Calculated properties

PBEsol on HSE06 geometries run on 4H-SiC with a nitrided SiO2 dielectric on its polar faces, C dangling bond (backed by three Si) (charge -1; 0.9 Å into the 4H-SiC from the interface at the C face (000-1) of 4H-SiC; nearest its centre are C at 0.0 Å, Si at 1.8 Å and Si at 1.8 Å) in a stack (remark: atoms' shifts narrowly missed their lab check; one small model of the interface) finished: defect-induced ΔE_B(C 1s) (initial state, averaged over 4 atoms 3.1 Å from the defect center) = -0.55 eV, defect-induced ΔE_B(N 1s) (initial state, averaged over 2 atoms 3.1 Å from the defect center) = -0.53 eV, initial-state O 1s binding energy shift due to the defect, for a single atom 3.1 Å from the defect centre = -0.60 eV, initial-state O 1s binding energy shift due to the defect, for a single atom 3.2 Å from the defect centre = -0.52 eV, initial-state Si 2p binding energy shift due to the defect, for a single atom 3.3 Å from the defect centre = -0.57 eV